1. interstitial-type O defect near the boundary of non-crystalline ZrO2 on non-crystalline Al2O3, 4.4 Å into amorphous ZrO2 from interface 2, bonded to 2 O + 1 Zr at charge +2 and to 3 Zr at charge -2: TASK (remark: one site in one model; a metastable level in HSE06; the same calculation in HSE06 missed its lab check) thermodynamic charge-state transition energy (0/-1) measured from the valence band top of amorphous ZrO2 1.20 eV